Calculated properties

r²SCAN+D3(BJ) gives Nb2TiPtS8 (P3m1) (under 4.5 GPa) a volume per atom of 17.7 Å3/atom.
MS1 gives TlCaF3 (Pm-3m) a volume per atom of 18.2 Å3/atom.
DFT-PBEsol gives MgRaPH (P3m1) a bulk modulus of 43 GPa.
DFT (r2SCAN) predicts that Ru8Pt (I4/mmm) has a mass per unit volume of 13.44 g/cm^3, a mean nearest-neighbour distance of 2.643 Å, a cell parameter a of 8.073 Å, a c-axis length of 3.805 Å and a ⟨d⟩ from the Ru site to its 12 NNs of 2.688 Å.